Pt2Se3Te in P21/m, sheet, 3 layers by r2SCAN+D3(BJ) -> density of electronic states g(E) within roughly 0.2 eV on either side of the Fermi level 0.228 states/eV per atom
LiSe2TlZn in C2/m, (0 1 0)-oriented surface, 6.2 Å film by PBEsol -> VBM depth below vacuum 5.01 eV
Ti5O in C2/c, neutral O interstitial, 36-atom cell by HSE06 -> density of electronic states g(E) within roughly 0.4 eV on either side of the Fermi level 0.458 states/eV per atom
Se6TaTiZr in R3 by r2SCAN+D3(BJ) -> calculated energy gap 0.00 eV